Q: What does r²SCAN+rVV10 give for MoN(10-10) (P6$_{3}$mc)/Si(110) (Fd-3m) (remark: this method failed a lab check: work of separation)?
A: The work of separation W$_{sep}$ is 3.11 J m⁻².

Task: estimate the r²SCAN+rVV10 result for Pnnm PtO2(010) on Fm-3m Cs2GeF6(110).
Answer: work of separation W$_{sep}$ 0.60 J m⁻², closest atomic contact across the interface 2.13 Å and interface dipole barrier 2.34 eV

Task: estimate the r²SCAN+rVV10 result for the Sb(0001)/MoN-terminated δ-MoN-type MoN(11−20) interface.
Answer: work of separation W$_{sep}$ 1.30 J m⁻², work of adhesion (capped at twice the metal surface energy) 0.60 J m⁻², contact angle θ 0 degrees and interlayer distance at the interface 2.33 Å

Task: estimate the r²SCAN+rVV10 result for P-3m1 La2O3(0001) on P63mc CdSe(11-20).
Answer: work of separation W$_{sep}$ 0.59 J m⁻², closest atomic contact across the interface 2.24 Å and interface dipole barrier -0.89 eV

Q: What does r²SCAN+rVV10 give for MnPt(110) (P4/mmm)/IrGe(101) (Pnma)?
A: The work of separation W$_{sep}$ is 3.43 J m⁻², the closest atomic contact across the interface is 2.51 Å and the ΔΦ (film relative to the substrate) is -0.54 eV.

Q: What does r²SCAN+rVV10 give for Nb$_{5}$N$_{6}$(10-10) (P6$_{3}$/mcm)/Si(100) (Fd-3m) (remark: this method failed a lab check: work of separation)?
A: The work of separation W$_{sep}$ is 2.92 J m⁻².

Q: What does r²SCAN+rVV10 give for FeB(210) (Pnma)/ZrSiS(001) (P4/nmm)?
A: The work of separation W$_{sep}$ is 0.78 J m⁻², the closest atomic contact across the interface is 2.25 Å and the ΔΦ (film relative to the substrate) is 0.26 eV.

Q: What does r²SCAN+rVV10 give for CuBr(110) (F-43m)/ZnSnAs$_{2}$(110) (I-42d)?
A: The ideal work of separation is 0.84 J m⁻², the minimum atom–atom separation across the interface is 2.28 Å and the interface dipole potential step is 0.05 eV.

Task: estimate the r²SCAN+rVV10 result for Bi(0001) (R-3m)/SrHg(110) (Pm-3m).
Answer: work of separation W$_{sep}$ 0.91 J m⁻², closest atomic contact across the interface 3.03 Å and ΔΦ (film relative to the substrate) 1.11 eV

Q: What does r²SCAN+rVV10 give for Rh(111) on Ti-ended Ti5Si3(10−11) (Mn5Si3 structure) (remark: this method failed its lab check)?
A: The work of separation W$_{sep}$ is 5.40 J m⁻², the work of adhesion (capped at twice the metal surface energy) is 5.34 J m⁻² and the contact angle θ is 0 degrees.

Q: What does r²SCAN+rVV10 give for R-3m Bi2Se3(0001) on I41/amd ThCl4(100)?
A: The work of separation W$_{sep}$ is 0.13 J m⁻², the closest atomic contact across the interface is 3.66 Å and the interface dipole barrier is 0.12 eV.

Q: What does r²SCAN+rVV10 give for the Pt(001)/BaO-terminated cubic perovskite-type BaSnO$_{3}$(001) interface (remark: this method failed a lab check: a work of adhesion's change between two substrates)?
A: The work of separation W$_{sep}$ is 1.05 J m⁻², the work of adhesion (capped at twice the metal surface energy) is 1.05 J m⁻² and the contact angle θ is 125 degrees.

Task: estimate the r²SCAN+rVV10 result for Cr(111) (Im-3m)/Pt(111) (Fm-3m).
Answer: work of separation W$_{sep}$ 4.88 J m⁻², closest atomic contact across the interface 2.48 Å and ΔΦ (film relative to the substrate) -2.09 eV

Task: estimate the r²SCAN+rVV10 result for Pm-3m LiTl(110) on I-42d CuInTe2(110) (remark: this method failed a lab check: work of separation).
Answer: work of separation W$_{sep}$ 0.88 J m⁻²

Task: estimate the r²SCAN+rVV10 result for I41/amd Sn(100) on C2/m Ga2O3(100) (remark: this method failed a lab check: work of separation).
Answer: work of separation W$_{sep}$ 0.46 J m⁻²

Task: estimate the r²SCAN+rVV10 result for double-layer Pd$_{3}$Pb$_{2}$Te$_{2}$.
Answer: ideal work of separation 0.568 J m⁻², interlayer shear stiffness 30.6 GPa/nm and spacing between the closest atomic planes of the two layers 2.279 Å

Q: What does r²SCAN+rVV10 give for the V(110)/fluorite-type CaF$_{2}$(111) interface (remark: this method failed a lab check: a work of adhesion's change between two substrates)?
A: The work of separation W$_{sep}$ is 0.64 J m⁻², the work of adhesion (capped at twice the metal surface energy) is 0.64 J m⁻² and the contact angle θ is 141 degrees.

Task: estimate the r²SCAN+rVV10 result for Fm-3m LuS(100) on Pnma Ni3B(011).
Answer: work of separation W$_{sep}$ 2.92 J m⁻², closest atomic contact across the interface 2.41 Å and ΔΦ (film relative to the substrate) -2.35 eV

Task: estimate the r²SCAN+rVV10 result for Pd(111) on C-ended MoC(0001) (tungsten carbide structure).
Answer: work of separation W$_{sep}$ 4.93 J m⁻², work of adhesion (capped at twice the metal surface energy) 3.78 J m⁻², contact angle θ 0 degrees and interlayer distance at the interface 1.52 Å

Q: What does r²SCAN+rVV10 give for YZn(100) (Pm-3m)/Mo(100) (Im-3m)?
A: The work of separation W$_{sep}$ is 3.97 J m⁻², the closest atomic contact across the interface is 2.55 Å and the ΔΦ (film relative to the substrate) is 0.30 eV.

Q: What does r²SCAN+rVV10 give for MnPt(001) (P4/mmm)/ZrAl$_{3}$(001) (I4/mmm)?
A: The work of separation W$_{sep}$ is 5.46 J m⁻², the closest atomic contact across the interface is 2.59 Å and the ΔΦ (film relative to the substrate) is 0.90 eV.

Q: What does r²SCAN+rVV10 give for P-6m2 NbN(10-10) on C2/m Ni3Sn4(001)?
A: The work of separation W$_{sep}$ is 1.95 J m⁻², the closest atomic contact across the interface is 1.91 Å and the ΔΦ (film relative to the substrate) is 1.25 eV.

Q: What does r²SCAN+rVV10 give for ZrSiO$_{4}$(100) (I4$_{1}$/amd)/SrGa$_{2}$Te$_{4}$(010) (Cccm)?
A: The work of separation W$_{sep}$ is 0.62 J m⁻², the closest atomic contact across the interface is 2.42 Å and the interface dipole barrier is 0.80 eV.

Q: What does r²SCAN+rVV10 give for AlInAs$_{2}$(100) (P-4m2) [zincblende (110)]/ZnTe(110) (F-43m)?
A: The ideal work of separation is 1.30 J m⁻², the minimum atom–atom separation across the interface is 2.42 Å and the interface dipole potential step is 0.11 eV.

Q: What does r²SCAN+rVV10 give for SrSn$_{2}$As$_{2}$(0001) (R-3m)/Bi$_{2}$Te$_{3}$(0001) (R-3m) (remark: this method failed a lab check: work of separation)?
A: The work of separation W$_{sep}$ is 0.50 J m⁻².

Q: What does r²SCAN+rVV10 give for BaTiO$_{3}$(100) (Amm2)/GeO$_{2}$(100) (P4$_{2}$/mnm)?
A: The work of separation W$_{sep}$ is 1.17 J m⁻², the closest atomic contact across the interface is 1.81 Å and the interface dipole barrier is -1.35 eV.

Q: What does r²SCAN+rVV10 give for the Au(001)/rock salt-type NbC(001) interface?
A: The work of separation W$_{sep}$ is 2.00 J m⁻², the work of adhesion (capped at twice the metal surface energy) is 2.00 J m⁻², the contact angle θ is 64 degrees and the interlayer distance at the interface is 2.36 Å.

Q: What does r²SCAN+rVV10 give for Pmc21 AlGaN2(100) [wurtzite (11-20)] on Cmc21 Ca3Ti2O7(110)?
A: The work of separation W$_{sep}$ is 2.57 J m⁻², the closest atomic contact across the interface is 1.75 Å and the interface dipole barrier is 0.97 eV.

Q: What does r²SCAN+rVV10 give for CoPt(101) (P4/mmm)/MgB$_{4}$(001) (Pnma) (remark: this method failed a lab check: work of separation)?
A: The work of separation W$_{sep}$ is 3.74 J m⁻².

Task: estimate the r²SCAN+rVV10 result for the Cu(001)/bixbyite-type Sc$_{2}$O$_{3}$(110) interface (remark: this method failed a lab check: a work of adhesion's change between two substrates).
Answer: work of separation W$_{sep}$ 1.10 J m⁻², work of adhesion (capped at twice the metal surface energy) 1.10 J m⁻² and contact angle θ 117 degrees

Q: What does r²SCAN+rVV10 give for Ru$_{4}$Si$_{3}$(001) (Pnma)/TbHg(100) (Pm-3m)?
A: The work of separation W$_{sep}$ is 3.46 J m⁻², the closest atomic contact across the interface is 2.63 Å and the ΔΦ (film relative to the substrate) is 1.31 eV.

Task: estimate the r²SCAN+rVV10 result for Nb(110) on MgO(001) (rock salt structure) (remark: this method failed a lab check: a work of adhesion's change between two substrates).
Answer: work of separation W$_{sep}$ 0.83 J m⁻², work of adhesion (capped at twice the metal surface energy) 0.83 J m⁻² and contact angle θ 132 degrees